DFT results

HISS gives V_O–S complex near the a-SiO2/a-InGaZnO4 interface (a-SiO2 side of interface 1, d = 5.6 Å) (remark: one site in one model; shallow levels aren't counted; includes a wider rearrangement of the stack) a stable charge state q at EF = EV (amorphous InGaZnO4) of 2 e and a defect charge state with the Fermi level at the conduction band edge of amorphous InGaZnO4 of 0.00 e.
TASK predicts that C replacing O, plus added H, near the interface of an amorphous HfO2 layer on amorphous InGaZnO4 (a-InGaZnO4 side of interface 2, d = 3.7 Å) (remark: one site in one model; shallow levels aren't counted; the passivant doesn't stay bonded at the defect; includes a wider rearrangement of the stack; its depth differs with its charge) has a stable charge state q at EF = EV (amorphous InGaZnO4) of 7 e and a defect charge state with the Fermi level at the conduction band edge of amorphous InGaZnO4 of 3 e.
HISS predicts that a Ga vacancy near the interface of amorphous Al2O3 on amorphous InGaZnO4 (2.2 Å into the amorphous InGaZnO4 from interface 1) (remark: one site in one model; shallow levels aren't counted; includes a wider rearrangement of the stack) has a stable charge state q at EF = EV (amorphous InGaZnO4) of 3 e and a defect charge state with the Fermi level at the conduction band edge of amorphous InGaZnO4 of -3 e.